Computed values

Formula  Symmetry  Method  Unit cell dimension a [angstrom]  D_calc [g/cm3]  Mean distance to the closest neighbouring atom [angstrom]  Average bond length from Rh to its 8 closest atoms [angstrom]
rhodium silicide (RhSi2)  Fm-3m  r2SCAN  5.640  5.889  2.442  2.442